the reaction Ir(C2H4)2Cp(g) + 125/12 O2(g) → Ir(s) + 9 CO2(g) + 11/3 H2(g) + 17/6 H2O(g) by CCSD(T) with measured sublimation enthalpies → reaction enthalpy ΔH at T = 298 K -46.27 eV